Simulation summary

Crystal  Symmetry  Functional  Remark  Enthalpy of mixing ΔH_mix from the I4/mmm end members PdCu8 and PdAg8 [meV/atom]
PdCu3Ag5  Imm2  r2SCAN+rVV10  doubtful: it includes the strain energy of another functional's geometry  85.05